Calculated properties

Formula; System; Theory; Remark; n-type Schottky barrier with polarisation pointing away from the interface [eV]; Conduction-band offset from the electrode Fermi level (P toward the interface) [eV]; Φp (P pointing away from the interface) [eV]; p-type Schottky barrier with polarisation pointing towards the interface [eV]
a shorted capacitor of polar (Pca21) HfO2 (001) between Ti-ended TiN(111) electrodes; 8 cation planes thick, rock-salt TiN strained to fit the film, abrupt single-domain model, polarization counted from cubic fluorite, with 1/2 O removed for each outermost cation at its top interface, polarized away from the top interface; LDA on r2SCAN+rVV10 geometries; the same calculation in HSE06 missed its lab check; 0.96; 1.04; 3.34; 3.27
MFM capacitor at V = 0 (film: Pca21 Hf0.5Zr0.5O2 (001), both electrodes: TiN (111) with Ti termination); 8 cation planes thick, ordered alloy, rock-salt TiN strained to fit the film, abrupt single-domain model, polarization counted from cubic fluorite, with Mo in place of the metal of the electrode's first plane at its top interface, polarized toward the top interface; spin-polarized r2SCAN+rVV10 on geometries relaxed without spin; the same calculation in HSE06 missed its lab check; 0.96; 1.96; 3.67; 2.67